r2SCAN gives cubic Be3 Se4 Zn1 [P-43m] a maximum TSM electromechanical coupling k² of 0.7 %, a maximum clamped-film piezoelectric constant e<sub>31</sub>,f of 0.18 C/m2 and a (e<sub>31</sub>,f²/ε)_max of 0.4 GPa. r2SCAN+rVV10 and r2SCAN gives AgGaTeSe [Cc] a Froehlich coupling parameter of the electron polaron of 0.176, an electron polaron binding energy of 4.3 meV, an e⁻ polaron eff. mass of 0.091 m_e, an α<sub>h</sub> of 0.323, a hole polaron stabilization energy of 8.0 meV and an average ħω_LO of 25 meV. PBEsol + SOC predicts that tetragonal Ge1 Pt2 [I4/mmm] has an energy below which phonons contribute half of the electrical resistivity at 77 K of 6.5 meV. r2SCAN + SOC gives n-type carriers in monoclinic Bi1 S2 [C2/m] (remark: The undoped crystal's own electrons and holes change the coefficient by 10 μV/K or more up to 10¹⁸ per cm³ at 900 K, and the second set's often at heavier doping and lower temperature too. Those values hang on the gap, and on giving electrons and holes the same relaxation time. r2SCAN usually makes a gap too narrow. HSE06 gives these bands a gap of 1.47 eV) a S at carrier concentration 1e+18 cm⁻³ and T = 900 K of -545 uV/K, a S at carrier concentration 1e+19 cm⁻³ and T = 900 K of -451 uV/K, a S at carrier concentration 1e+20 cm⁻³ and T = 900 K of -257 uV/K and a S at carrier concentration 1e+21 cm⁻³ and T = 900 K of -87 uV/K. r2SCAN predicts that ZnCo2Te4 [Fd-3m] (at 300 K) has a cubic anharmonicity of the forces at classical thermal amplitudes as a percentage of the harmonic term of 16, a four-phonon share of heat-carrying phonon scattering in per cent of 4 and a coherence contribution to lattice thermal conductivity in percent of 1. r2SCAN+rVV10 predicts that rhombohedral ordered BaTe<sub>0.5</sub>Se<sub>0.375</sub>S<sub>0.125</sub> [R-3m] has a c<sub>V</sub>(298 K) of 0.209 kJ/(kg K). HSE06 gives Cs2P2S6 [Immm] a high-frequency dielectric constant of 3.53, a real part of the refractive index of 1.88, a birefringence Δn of 0.205, a sub-bandgap reflectance of 0.093 and an α<sub>e</sub> of 32.1 Å³ per formula unit. HSE06 + SOC predicts that tetragonal Ba1 Bi2 O1 Sr3 [I4mm] has an intrinsic S at 600 K of 32 uV/K and an intrinsic S at 900 K of 13 uV/K.